[OFR2] tetragonal PbTiO3 [P4mm], C substituting for O (1-fold site), 1 in 18 (remark: doubtful: it includes the strain energy of another functional's geometry): substitutional energy = 7.68 eV
[HSE06] Mg2CdZn3Te6 [P1], Au_Mg (site 2 of 2), site fraction 1/4 (remark: doubtful: it includes the strain energy of another functional's geometry): substitutional energy = 2.70 eV
[PBEsol] silver(I) sulfide (Ag2S) [Cmcm], Pt_Ag (6-fold site), site fraction 1/16: substitutional energy = 0.64 eV
[HSE06] fluorite-type PtSn2 [Fm-3m], Ru substituting for Pt, 1 in 8 (remark: doubtful): substitutional energy = 0.66 eV
[HSE06] HfNbTi3C5 [R3m], Ta_Ti (site 3 of 3), site fraction 1/12: substitutional energy = 0.26 eV
[BLYP] Li4TeO5 [P-1], Mg substituting for Li (site 2 of 5), 1 in 16 (remark: doubtful: it includes the strain energy of another functional's geometry): substitutional energy = -0.59 eV
[MACE-MPA-0 (machine-learned potential)] Ca2Pt3Sn [R-3m], Fe_Pt, site fraction 1/12: substitutional energy = 1.54 eV
[PBEsol] CsRbCd2Sb2 [P4mm], Na_Cd, site fraction 1/8: substitutional energy = -0.12 eV
[HSE06] PbSnS2 [P-1], Ga_Sn, site fraction 1/8 (remark: doubtful: it includes the strain energy of another functional's geometry): substitutional energy = 0.47 eV
[optPBE-vdW] Cd2HfSnO6 [R3], Al_Sn, site fraction 1/4 (remark: doubtful: it includes the strain energy of another functional's geometry): substitutional energy = -1.48 eV
[HSE06] AlB2-type magnesium diboride [P6/mmm], Ta_Mg, site fraction 1/18 (remark: doubtful: it includes the strain energy of another functional's geometry): substitutional energy = -2.40 eV
[PET-MAD-S 1.6 (machine-learned potential)] MgZnO2 [C222], In_Zn (site 2 of 2), site fraction 1/12: substitutional energy = 0.37 eV
[PBEsol] Sr2Pt4Zn3Ga [C222], Mn_Pt (site 1 of 3), site fraction 1/12: substitutional energy = 1.93 eV
[PBEsol] magnesium tetraboride (MgB4) [Pnma], Au_B (6-fold site), site fraction 1/32: substitutional energy = 3.75 eV
[rVV10] 1T-TiS2 [P-3m1], Cr substituting for Ti, 1 in 9: substitutional energy = 2.34 eV
[PET-OMat-S (machine-learned potential)] Zr2Fe2In [P4/mbm], Ti_Zr, site fraction 1/12: substitutional energy = 0.32 eV
[PBEsol+D3(BJ)] Hg2SeTe [P-4m2], Br_Se, site fraction 1/8 (remark: doubtful: it includes the strain energy of another functional's geometry): substitutional energy = 0.02 eV
[PBEsol] Sc2Pt3IrGe4 [C222], Sn substituting for Ge (site 1 of 3), 1 in 12: substitutional energy = 0.27 eV
[N12] Pb7S2Se3Te2 [P-1], Br substituting for Se (site 1 of 2), 1 in 6 (remark: doubtful: it includes the strain energy of another functional's geometry): substitutional energy = 0.05 eV
[MS0] Ba3MoO6 [C2/m], Pb_Ba (6-fold site), site fraction 1/12 (remark: doubtful: it includes the strain energy of another functional's geometry): substitutional energy = 3.79 eV
[r2SCAN] 211 MAX phase Ta2AlC, As_Al, site fraction 1/8 (remark: doubtful): substitutional energy = 1.09 eV
[HSE06] K3B6O10Br [R3m], Na substituting for K, 1 in 6: substitutional energy = 0.38 eV
[r2SCAN] YbCoIn5 [P4/mmm], Pb_In (12-fold site), site fraction 1/20: substitutional energy = 0.21 eV
[HSE06] MgCdSSe [P3m1], As substituting for S (site 3 of 3), 1 in 9: substitutional energy = 3.08 eV